Task: estimate the PBEsol result for a (100) film of TiAu (about 14 Å thick, with Ag for the outermost Au).
Answer: average DOS within approximately ±0.2 eV of the Fermi level 1.150 states/eV per atom, spin polarization near E_F 1.58 % and max. atomic spin moment m_s 0.896 μ_B

Task: estimate the PBEsol result for the (010) face of ruthenium antimonide RuSb [Pnma, #62] (t_film = 3.8 Å).
Answer: surface energy per unit area 1.12 J m⁻²

Q: What does HSE06 give for P_Te (next to 2 Pt and 1 Sn) in PtSnS2Te2 [Imm2, #44] (site fraction 1/8)?
A: The average DOS within approximately ±0.4 eV of the Fermi level is 0.112 states/eV per atom.

Q: What does HSE06 give for CoNiCu2 intermetallic [R-3m, #166] (remark: doubtful: it includes the strain energy of another functional's geometry)?
A: The heat of formation is 0.02 eV per atom.

Q: What does SCAN+rVV10 give for the (10-10) face of cesium lanthanum silver iodide Cs2LaAgI6 [P-3m1, #164] (t_film = 7.2 Å) (remark: doubtful: it includes the strain energy of another functional's geometry)?
A: The surface energy per unit area is 0.13 J m⁻².

Task: estimate the PBEsol result for Sn_Ge in copper germanide Cu7Ge [Fm-3m, #225] (site fraction 1/4) (remark: doubtful).
Answer: average DOS within approximately ±0.4 eV of the Fermi level 0.307 states/eV per atom

Q: What does BLYP give for the (0001) surface of Mg2PdAl [P63/mmc] (12.9 Å film) (remark: doubtful: it includes the strain energy of another functional's geometry)?
A: The surface energy per unit area is 0.53 J m⁻².

Task: estimate the HSE12s result for Co3Zn intermetallic [P-6m2, #187] (remark: doubtful: the cells may be in different spin or electronic states, so their differences needn't come from the stated change).
Answer: net magnetization 1.45 μB per atom

Q: What does HSE06 give for Pd_Co in Mn6IrCo intermetallic [P-6m2, #187] (site fraction 1/6)?
A: The average DOS within approximately ±0.4 eV of the Fermi level is 0.695 states/eV per atom.

Task: estimate the r²SCAN result for the (100) face of lanthanum zinc nickel germanide LaZnNiGe2 [I-4m2, #119] (t_film = 6.2 Å).
Answer: mean distance to the closest neighbouring atom 2.557 Å, film thickness (nucleus to nucleus) 4.837 Å and min. internuclear distance 2.340 Å

Task: estimate the r²SCAN result for the chromium palladium arsenide CrPdAs [P-62m, #189].
Answer: average DOS within approximately ±0.2 eV of the Fermi level 0.148 states/eV per atom, spin polarization near E_F 36.42 % and max. atomic spin moment m_s 3.195 μ_B

Task: estimate the SevenNet-l3i5 (machine-learned potential) result for Va_Cl (q = 0) (8-fold site) in α-Gd2NCl3 (24 atoms per supercell, pure elements as reference).
Answer: E_f 3.33 eV